DFT results

Measurements on Ni3Pt (Pm-3m) find a saturation moment per atom of 0.415 μB (Cu3Au type, 0 K, ordered state). When L12 Ni3Pt is calculated with DFT-PBEsol, the magnetic moment per atom is 0.60 μ_B/atom.
We ran DFT-PBEsol on Mn2La2N3Cl3 [P-6m2, hexagonal] and found that its DOS near E_F (about ±0.2 eV) is 0.217 states/eV per atom, its spin polarisation in the vicinity of the Fermi level is 19.67 % and its maximum atom-resolved spin moment is 4.170 Bohr magnetons.